Calculated properties

Task: estimate the RPBE at r2SCAN's lattice result for a complex of Al on the Zr site and N on the O site in ZrHfO$_4$ (Pc, no. 7) (C1-symmetry defect of charge +1 at a 3-fold coordinated oxygen site, polar orthorhombic structure with alternating (001) layers of hafnium and zirconium).
Answer: bond length N-O (at the defect) 1.429 Å and mean distance from Al to 2 O neighbours (for the defect's Al) 1.847 Å